Computed values

| crystal | system | functional | remark | ionization energy [eV] |
|---|---|---|---|---|
| cadmium iodide (CdI2) | 2D sheet, in-plane εxx = εyy = +1.5% | PBEsol | - | 6.39 |
| InBiSb4Se6Te3 | sheet | r²SCAN+D4 | doubtful | 5.52 |
| ordered ZrPCl0.5Br0.5 | 2D sheet | AM05 | doubtful | 3.91 |
| WMoTe4 | sheet | PBE | - | 4.74 |
| Bi1 In1 Se2 Te1 | 2D sheet, in-plane εxx = εyy = -1% | PBE0@PBE | doubtful | 6.25 |
| ordered ZrS1.5Se0.5 | 2D sheet, in-plane εxx = εyy = +1.6% | r2SCAN | - | 7.01 |
| Bi3 Ga1 Se3 Te3 | 2D sheet | HSE06 | doubtful | 5.86 |
| Pt1 S1 Se5 Sn2 | 2D sheet, in-plane εxx = εyy = +3% | PBE0@PBE | doubtful | 6.83 |